{"formula": "TiN (titanium nitride)", "sg": "P6̄m2", "xc": "MS2", "magnetic moment per atom [μB/atom]": 0.35}